amorphous InGaZnO₄ quenched at 3 K/ps, O atom (bonded to 2 In, 1 Ga and 1 Zn; 3.24 Å from the defect) at interstitial H (charge -1; as H on metal; nearest metals Zn at 1.5 Å, Ga at 2.5 Å, Ga at 2.7 Å, In at 2.9 Å and Ga at 3.0 Å) by HSE06 on r2SCAN geometries (remark: such values missed their lab check; a learned potential made the glass; usually not the lowest form at this charge; includes a lasting rearrangement of the glass) => ¹⁷O quadrupole coupling constant (C_Q) 2.21 MHz
amorphous InGaZnO_x (In/Ga/Zn molar ratio 2/1/3), O atom (bonded to 2 In and 1 Ga; 3.48 Å from the defect) at an O vacancy (charge +2; the missing O was bonded to 2 In and 2 Zn; nearest metals Zn at 2.5 Å, Zn at 2.5 Å, In at 2.5 Å, In at 3.0 Å and Zn at 3.1 Å) by r2SCAN meta-GGA (remark: such values missed their lab check; a learned potential made the glass) => ¹⁷O quadrupole coupling constant (C_Q) 5.29 MHz, electric field gradient asymmetry parameter 0.24